Task: estimate the DD-r²SCAN result for a Bi atom occupying a Si lattice site (BiSi) in beta-Si3N4 (μ_tot(q = -1) = 0 μB, μ_tot(q = -2) = 1 μB) (remark: it has rearranged away from the named sites; such values missed their lab check).
Answer: vertical emission energy for radiative electron capture at charge state -1 0.47 eV, vertical absorption energy for exciting an electron from the defect at charge -2 to the conduction band 2.63 eV, vertical transition energy for radiative hole capture, initial charge state -2 4.32 eV and E_abs for hole photoemission to the valence band from q = -1 (vertical) 6.48 eV

Task: estimate the HISS result for a missing O atom (VO) in monoclinic ZrO2 (oxygen site having 3 zirconium neighbours, mean distance 2.09 Å, excess of spin-up over spin-down worth 1 μB at charge +1 and 0 μB at charge 0, charge 0 relaxed to a metastable form) (remark: such values missed their lab check).
Answer: vertical emission energy for radiative electron capture at charge state +1 0.42 eV and vertical absorption energy for exciting an electron from the defect at charge 0 to the conduction band 2.36 eV

Task: estimate the HISS result for a Re atom occupying a Hf lattice site (ReHf) in monoclinic HfO2 in No. 14 (μ_tot(q = +3) = 0 μB, μ_tot(q = +2) = 1 μB) (remark: the host also self-traps holes; such values missed their lab check).
Answer: vertical transition energy for radiative hole capture, initial charge state +2 0.47 eV and E_abs for hole photoemission to the valence band from q = +3 (vertical) 2.45 eV

Q: What does DD-r²SCAN give for the As-H pair (As_{Si}–H_{i}) in low quartz (SiO2) (spin state with total moment 1 μB for defect charge -1 and 0 μB for defect charge -2, metastable form of the defect at charge -1) (remark: one charge is never the lowest (negative U); the pair isn't bound at some charges; such values missed their lab check)?
A: The vertical emission energy for radiative electron capture at charge state -1 is 0.14 eV, the vertical absorption energy for exciting an electron from the defect at charge -2 to the conduction band is 4.48 eV, the vertical transition energy for radiative hole capture, initial charge state -2 is 6.10 eV and the E_abs for hole photoemission to the valence band from q = -1 (vertical) is 10.44 eV.

Task: estimate the r2SCAN result for a missing O atom (VO) in hexagonal La2O3 (oxygen site having 4 lanthanum neighbours, mean distance 2.39 Å, excess of spin-up over spin-down worth 0 μB at charge +2 and 1 μB at charge +1, charge +1 relaxed to a metastable form) (remark: the host also self-traps holes; such energies were too low in their lab check).
Answer: vertical transition energy for radiative hole capture, initial charge state +1 2.03 eV and E_abs for hole photoemission to the valence band from q = +2 (vertical) 4.03 eV

Q: What does r2SCAN give for an Ir atom occupying a Ga lattice site (IrGa) in InGaZnO4 in No. 10 (cation-ordered cell, M = 1 μB at charge +3, M = 0 μB at charge +2) (remark: one charge would lose its carrier to a band; such energies were too low in their lab check)?
A: The vertical emission energy for radiative electron capture at charge state +3 is 1.62 eV and the E_abs for hole photoemission to the valence band from q = +3 (vertical) is 0.17 eV.

Q: What does HISS give for a substitutional Ir atom (IrGe) in diamond-cubic Ge (μ_tot(q = +1) = 0 μB, μ_tot(q = 0) = 1 μB) (remark: such values missed their lab check)?
A: The vertical emission energy for radiative electron capture at charge state +1 is 0.56 eV, the vertical absorption energy for exciting an electron from the defect at charge 0 to the conduction band is 0.82 eV, the vertical transition energy for radiative hole capture, initial charge state 0 is 0.24 eV and the E_abs for hole photoemission to the valence band from q = +1 (vertical) is 0.50 eV.

Task: estimate the r2SCAN result for a substitutional Pd atom (PdSi) in diamond cubic Si in No. 227 (μ_tot(q = +1) = 1 μB, μ_tot(q = 0) = 0 μB) (remark: the spin is unsure; such energies were too low in their lab check).
Answer: vertical emission energy for radiative electron capture at charge state +1 0.41 eV, vertical absorption energy for exciting an electron from the defect at charge 0 to the conduction band 0.68 eV, vertical transition energy for radiative hole capture, initial charge state 0 0.09 eV and E_abs for hole photoemission to the valence band from q = +1 (vertical) 0.37 eV

Q: What does HISS give for a S atom occupying an O lattice site (SO) in α-Al2O3 in No. 167 (spin state with total moment 1 μB for defect charge +3 and 0 μB for defect charge +2, metastable form of the defect at charge +3) (remark: one charge is never the lowest (negative U); such values missed their lab check)?
A: The vertical emission energy for radiative electron capture at charge state +3 is 6.42 eV and the E_abs for hole photoemission to the valence band from q = +3 (vertical) is 3.03 eV.

Task: estimate the HISS result for an Ir atom occupying a Si lattice site (IrSi) in 4H-SiC in No. 186 (at the h site of Si, total magnetic moment 0 μ_B for q = +1 and 1 μ_B for q = 0) (remark: such values missed their lab check).
Answer: vertical emission energy for radiative electron capture at charge state +1 1.33 eV, vertical absorption energy for exciting an electron from the defect at charge 0 to the conduction band 2.01 eV, vertical transition energy for radiative hole capture, initial charge state 0 1.67 eV and E_abs for hole photoemission to the valence band from q = +1 (vertical) 2.35 eV

Q: What does r2SCAN give for a C interstitial (C_{i}) in beta-Ga2O3 in No. 12 (spin state with total moment 0 μB for defect charge 0 and 1 μB for defect charge -1, metastable form of the defect at charge 0) (remark: a lower electronic state was found; the host also self-traps holes; such energies were too low in their lab check)?
A: The vertical transition energy for radiative hole capture, initial charge state -1 is 1.16 eV.

Q: What does HISS give for a W interstitial (W_{i}) in wurtzite GaN in No. 186 (μ_tot(q = +5) = 1 μB, μ_tot(q = +4) = 0 μB) (remark: an unsure charge correction; such values missed their lab check)?
A: The vertical emission energy for radiative electron capture at charge state +5 is 2.64 eV and the E_abs for hole photoemission to the valence band from q = +5 (vertical) is 1.42 eV.

Task: estimate the DD-r²SCAN result for a Cu atom occupying a Hf lattice site (CuHf) in ordered Hf0.5Zr0.5O2 in No. 7 (μ_tot(q = 0) = 3 μB, μ_tot(q = -1) = 2 μB) (remark: the same atoms are lower as another defect; the spin is unsure; the host also self-traps holes; such values missed their lab check).
Answer: vertical transition energy for radiative hole capture, initial charge state -1 0.25 eV and E_abs for hole photoemission to the valence band from q = 0 (vertical) 2.72 eV

Task: estimate the r2SCAN result for a missing Zn atom (VZn) in wurtzite ZnO (μ_tot(q = 0) = 2 μB, μ_tot(q = -1) = 1 μB) (remark: such energies were too low in their lab check).
Answer: vertical emission energy for radiative electron capture at charge state 0 0.82 eV and E_abs for hole photoemission to the valence band from q = 0 (vertical) 0.44 eV

Task: estimate the r2SCAN result for a substitutional Be atom (BeC) in cubic diamond (C) (μ_tot(q = 0) = 2 μB, μ_tot(q = -1) = 1 μB) (remark: the spin is unsure; such energies were too low in their lab check).
Answer: vertical emission energy for radiative electron capture at charge state 0 3.47 eV, vertical absorption energy for exciting an electron from the defect at charge -1 to the conduction band 3.78 eV, vertical transition energy for radiative hole capture, initial charge state -1 0.58 eV and E_abs for hole photoemission to the valence band from q = 0 (vertical) 0.89 eV